DFT results

gas-phase ion-pair formation e⁻ + BF3(OMe2) → BF2(OMe2)⁺ + F⁻ + e⁻; CCSD(T)//ωB97X-D3(BJ) (remark: not checked against measurements); thermochemical threshold energy at 0 K: 9.03 eV
threefold-coordinated Si atom with one dangling bond and three O neighbours, near the interface between SiO2 and Si0.75Ge0.25(001) strained to the Si lattice, 3.6 Å into the amorphous SiO2 from interface 2, total charge 0, reaction: Si• + H2 → Si-H + H; HISS (remark: one path at one site in one model; the same calculation in HSE06 missed its lab check); forward barrier: 0.49 eV
amorphous mixed oxide of indium, gallium and zinc in the atomic proportions 1:3:2, Ga atom (neighbours O at 1.83, 1.83 and 1.84 Å; H at 1.68 Å; nearest metal Ga at 2.93 Å; 1.68 Å from the defect) at an O vacancy holding one H (charge -1; as H on metal; the missing O was bonded to 1 In and 2 Ga; nearest metals Ga at 1.8 Å, Ga at 2.0 Å, Ga at 2.8 Å, In at 3.0 Å and Zn at 3.3 Å); LAK on r2SCAN geometries (remark: such values missed their lab check; a learned potential made the glass; metals trap two of the electrons, and in HSE06 such forms are almost never as stable as charge +1; includes a lasting rearrangement of the glass); quadrupole coupling C_Q of ⁷¹Ga: 14.6 MHz; field-gradient asymmetry η: 0.66
amorphous SiO2 (4.1 OH/nm²), etch step (*O)SiF3 + HF(g) → *OH + SiF4(g) (HF breaking the last Si-O back bond; once the site has reacted with 2 HF), at a site where one Si atom starts bonded to F at 1.57, F at 1.57, F at 1.57, O at 1.59 Å, 1.45 nm² cell; HSE06-D3(BJ)//r2SCAN+rVV10 (remark: not checked against measurements; one patch of a glass that a learned potential made; one site of one small amorphous model; the surface is metastable, as it has a lower form); adsorption energy before reaction (negative if bound): -0.73 eV; reaction energy (from the separated reactants to the separated products): 0.12 eV; reaction energy (from the separated reactants to the separated products, at the best site found): -0.02 eV; reaction energy (from the separated reactants to the adsorbed products, before desorption): -0.21 eV
rutile TiO2 with 1 La for Ti and 1 F for O in 16 formula units, lowest arrangement found, stress-free, space group Cm; HSE06 on r2SCAN+rVV10 geometries (remark: not checked against measurements; the rutile cell is partly reconstructed; the rutile cell can't hold a distortion that may lower it); calculated band gap: 3.52 eV
low-density non-crystalline InGaZnO4 (mass density 4.75 g/cm³), Ga atom (bonded to 3 O; to 4 O without the defect; 1.73 Å from the defect) at an O vacancy (charge 0; the missing O was bonded to 2 Ga and 1 Zn; nearest metals Zn at 1.3 Å, Ga at 1.6 Å, Ga at 1.7 Å, Ga at 3.5 Å and In at 3.8 Å); DFT (r2SCAN) (remark: such values missed their lab check; a learned potential made the glass); quadrupole coupling C_Q of ⁷¹Ga: 14.8 MHz; field-gradient asymmetry η: 0.47
diamond-cubic germanium [Fd-3m, no. 227], substitutional Ti dopant (TiGe), neutral, 1e20 defects/cm³; HSE06 (partly with r2SCAN force constants) + T-matrix and Boltzmann transport (remark: the same calculation in r2SCAN missed its lab check; from a small supercell, whose images affect the defect strongly); lattice thermal conductivity at 300 K (free paths limited by boundaries to 20 nm): 6.78 W/(m K); lattice thermal conductivity at 300 K (free paths limited by boundaries to 100 nm): 12.6 W/(m K); lattice thermal conductivity at 300 K (free paths limited by boundaries to 1000 nm): 20.4 W/(m K)
amorphous mixed oxide of indium, gallium and zinc in the atomic proportions 1:2:1, Ga atom (bonded to 4 O at 1.82 to 1.87 Å) (the higher in coupling of 2 such), defect-free, quenched sample 4; r2SCAN with semicore states (remark: such values missed their lab check; a learned potential made the glass); quadrupole coupling C_Q of ⁷¹Ga: 13.1 MHz
D022 VNi3 [I4/mmm]; RPBE; lattice constant a: 3.560 Å; lattice constant c: 7.274 Å [experiment: a = 3.542, c = 7.173 Å (D022)]
amorphous gallium zinc oxide with an atomic Ga:Zn ratio of 1:2, O atom (bonded to 2 Ga and 1 Zn; 3.92 Å from the defect) at interstitial H (charge +1; as a hydroxyl; nearest metals Ga at 2.4 Å, Zn at 2.5 Å, Zn at 2.5 Å, Zn at 2.6 Å and Zn at 2.8 Å); HSE06 on r2SCAN geometries (remark: such values missed their lab check; a learned potential made the glass; includes a lasting rearrangement of the glass); quadrupole coupling C_Q of ¹⁷O: 5.65 MHz
clean Ru(0001), reaction HfI4 → HfI4* (between the inhibitors) at a full inhibitor layer of butanal (bound by butanal → C4H7O* + ½ H2; 3.8 per nm²), 1.57 nm² cell; optB88-vdW//r2SCAN+rVV10 (remark: not checked against measurements; the inhibitors move aside, over an unknown barrier); reaction energy (from the separated reactants to the adsorbed products): -2.43 eV
amorphous mixed oxide of indium, gallium and zinc in the atomic proportions 2:3:1, In atom (neighbours O at 2.08, 2.09, 2.10 and 2.18 Å; nearest metal Ga at 2.96 Å; 1.67 Å from the defect) with the most spin in its sphere at an O vacancy holding one H (charge 0; as H on metal; the missing O was bonded to 2 In and 2 Ga; nearest metals In at 1.7 Å, Zn at 1.8 Å, Ga at 2.2 Å, Ga at 3.2 Å and Ga at 3.6 Å); HSE06 on r2SCAN geometries (remark: not checked against measurements; a learned potential made the glass; it may ionize in a larger cell; this method's Ga and In couplings were 30 to 70% too small in two measured radicals; the isotropic part lacks core polarization; this form is never the stable one in HSE06); isotropic ¹¹⁵In hyperfine coupling: 1828 MHz; principal ¹¹⁵In hyperfine value (smallest in size): 1749 MHz; principal ¹¹⁵In hyperfine value (middle in size): 1755 MHz; principal ¹¹⁵In hyperfine value (largest in size): 1979 MHz
monoclinic hafnium(IV) oxide [P21/c, no. 14], interstitial Ni atom (Ni_i), in the lowest form on its migration path; DFT (r2SCAN) (remark: not checked against measurements); relaxation volume (charge 0): 5.3 Å³
amorphous indium gallium oxide with an atomic In:Ga ratio of 1:1, In atom (neighbours O at 2.06, 2.07, 2.10 and 2.12 Å; nearest metal Ga at 3.18 Å; 2.13 Å from the defect) at an O vacancy (charge +1; the missing O was bonded to 2 In and 1 Ga; nearest metals Ga at 2.0 Å, In at 2.1 Å, In at 2.2 Å, Ga at 3.7 Å and In at 3.7 Å); LAK on r2SCAN geometries (remark: not checked against measurements; a learned potential made the glass; the isotropic part lacks core polarization; this form is never the stable one in HSE06); isotropic ¹¹⁵In hyperfine coupling: 830 MHz; principal ¹¹⁵In hyperfine value (smallest in size): 801 MHz; principal ¹¹⁵In hyperfine value (middle in size): 806 MHz; principal ¹¹⁵In hyperfine value (largest in size): 884 MHz
reaction AlH2(EtCp)* → AlH(EtCp)* + H* on Al-terminated RuAl(100); harmonic transition-state theory on RPBE//rev-vdW-DF2; log10 of the forward rate constant in s⁻¹ (200 °C): 6.8; log10 of the forward rate constant in s⁻¹ (300 °C): 8.1; log10 of the forward rate constant in s⁻¹ (400 °C): 9.0; log10 of the backward rate constant in s⁻¹ (300 °C, per site at unit coverages): 13.1; log10 of the reaction probability per collision from the gas (300 °C): 0.0
diamond cubic elemental silicon, Sn–vacancy defect pair (SnSi–VSi), charge 0, spin 1, about D3d symmetry; hybrid DFT (HSE06) (remark: the ground state is unsure); net spin on all the Si atoms: 2.03 electrons; net spin on all the Sn atoms: -0.03 electrons
the gas-phase dissociation SbF⁺ → Sb + F⁺; ωB97M-V//ωB97X-D3(BJ) (remark: not checked against measurements); dissociation energy at 0 K: 13.03 eV
thermal ALD of MoSi2 on Si-terminated tetragonal MoSi2(112) from MoH2Cp2, then Si3H8, doses: 10 Pa for 2 s then 100 Pa for 10 s, with 5 s purges; a mean-field microkinetic model on rev-vdW-DF2 (worse than guessing on published processes) (remark: this model missed its lab check; growth from the precursor alone may be false; the model has no sink for the precursor's carbon, so any that stays limits growth; saturation is unsure, as dense layers rebuild the surface; no growth of MoSi2, with solid SiC favoured; that may be false, as this functional puts deposition too far uphill); net Mo growth per cycle (400 °C): 0.00 atoms/nm²; net Si growth per cycle (400 °C): 0.00 atoms/nm²
Al-terminated Al3Ta(110) with one Ta atom 4.0 Å below the surface replaced by C, C relaxes off the site; rev-vdW-DF2; height of C above the clean surface's top atoms: -2.63 Å; displacement of C from the lattice site: 1.85 Å; distance from C to the nearest Al: 1.96 Å; distance from C to the nearest Ta: 2.13 Å; Bader charge of C: -2.61 e; largest displacement of a host atom: 0.18 Å
amorphous indium zinc oxide with an atomic In:Zn ratio of 1:1, O atom (bonded to 3 In and 1 Zn at 1.93 to 2.50 Å), defect-free, quenched sample 2; LAK on r2SCAN geometries (remark: such values missed their lab check; a learned potential made the glass); quadrupole coupling C_Q of ¹⁷O: 2.54 MHz
ordered InAs0.25P0.75 [P-43m, no. 215], interstitial W atom (W_i), an ordered alloy; r2SCAN+rVV10; distance from the W atom to its nearest neighbour, P (charge +3): 2.41 Å; distance from the W atom to its nearest neighbour, P (charge 0): 2.41 Å
dissociation of Ta(NH2)Br* into Ta(NH)Br* and H* on N-terminated ε-TaN(10-11); RPBE//rev-vdW-DF2; activation barrier from the adsorbed reactant: 0.98 eV
the gas-phase dissociative ionization e⁻ + CH2=C=O → CH2C + O⁺ + 2 e⁻, parent molecule: ketene; r2SCAN-D4//ωB97X-D3(BJ); thermochemical threshold energy at 0 K: 21.30 eV
S at the Σ11 (113) symmetric tilt boundary about [1-10] in fcc Rh, interstitial, 8.35 solute atoms per nm²; PBEsol + Landauer transport (remark: the same calculation in r2SCAN missed its lab check on pure metals' clean boundaries; the solute changed the boundary's structure; may not be converged); specific resistance added to the clean boundary's: 0.316 fΩ m²; specific resistance: 0.517 fΩ m²; mean electron reflection probability: 54.8 %; Landauer conductance per area: 1.060 ×10¹⁵ S/m²